DFT results

Compound, Symmetry, Functional, Remark, Reciprocal of the direction-averaged inverse hole effective mass [m_0]
KNaLi2Se2, P4mm, SCAN, doubtful, 0.797
Ca2SrF6, P-3m1, PBE, -, 2.626